Simulation summary

Compound; Case; Functional; Remark; Result
splitting of adsorbed O2 into 2 adsorbed oxygen atoms on the ruthenium (0001) surface bearing 2.5 acetylacetonate groups per square nanometer; 1.59 nm² cell, acac: acetylacetonate; optB88-vdW//rev-vdW-DF2; "the same calculation in rev-vdW-DF2 missed its lab check on clean surfaces' barriers; the barrier may be far too high, as the top wasn't joined to the reactant; no saddle, as the path falls straight to the products"; height of the proposed path's energy maximum above the individually adsorbed products 3.76 eV
the reaction Si2H6* → SiH3SiH2* + H* on Mo(110) precovered with 8.9 Cl per nm²; 1.12 nm² cell; RPBE//rev-vdW-DF2; "the layer rearranges into a higher form than its reference, and a lower one may exist; an adsorbed state may be short-lived; the barrier may be far too high, as the top wasn't joined to the reactant; getting through the layer probably has a higher barrier; no saddle, as the path falls straight to the products"; height of the proposed path's energy maximum above the individually adsorbed products 0.68 eV
the reaction SiH4* → SiH3* + H* on Si-terminated C54-TiSi2(111) precovered with 3.7 N(CH3)2 per nm²; 1.36 nm² cell; optB88-vdW//rev-vdW-DF2; "the same calculation in rev-vdW-DF2 missed its lab check on clean surfaces' barriers; the barrier may be far too high, as the top wasn't joined to the reactant; no saddle, as the path falls straight to the products"; "height of the proposed path's energy maximum above the individually adsorbed products 0.82 eV; E_max of the proposed path vs. gas-phase reactant 0.31 eV"
O abstraction from O3* forming O2* and O* on Rh(111) functionalized with 1.9 acac per nm²; 1.57 nm² cell, acac: acetylacetonate; r2SCAN+rVV10//rev-vdW-DF2; "the same calculation in rev-vdW-DF2 missed its lab check on clean surfaces' barriers; the layer rearranges into a higher form than its reference, and a lower one may exist; no saddle, as the path falls straight to the products; the slab's lower magnetic state isn't used; a reactant or product has no intact minimum"; "height of the proposed path's energy maximum above the individually adsorbed products 2.56 eV; E_max of the proposed path vs. gas-phase reactant -3.32 eV"
O transfer from adsorbed O3 to the surface, leaving adsorbed O2, on Ir(111) already bearing 1.2 MeCp ligands per square nanometer; in-plane cell area 1.61 nm²; optB88-vdW//rev-vdW-DF2; "the same calculation in rev-vdW-DF2 missed its lab check on clean surfaces' barriers; no saddle, as the path falls straight to the products; the top lies below the separated reactants or products"; "height of the proposed path's energy maximum above the individually adsorbed products 2.10 eV; E_max of the proposed path vs. gas-phase reactant -3.03 eV"
reaction CuCl* → Cu* + Cl* on Al-terminated θ-CuAl2(001) precovered with 21.9 Cu per nm²; in-plane cell area 1.46 nm²; rev-vdW-DF2; "this method missed its lab check on clean surfaces' barriers; the surface itself rearranges; the layer rearranges into a lower form than its reference; the layer has a lower arrangement that the search missed; the layer is metastable; no saddle was found on the path; a reactant or product has no intact minimum; the top lies below the separated reactants or products"; height of the proposed path's energy maximum above the individually adsorbed products -0.11 eV